Computed values

Compound & System & Functional & Remark & +1/0 trap level above the silicon valence band edge [eV] & +1/-1 trap level above the silicon valence band edge [eV] \\
\hline
O vacancy with added OH near the interface of SiO2 on Si(001) (model 2) & 0.8 Å into the Si from interface 1 & DFT-HSE06 & one site in one model; one charge is only metastable; a lower structure may be missing; this method missed its lab check & 1.31 & 1.14 \\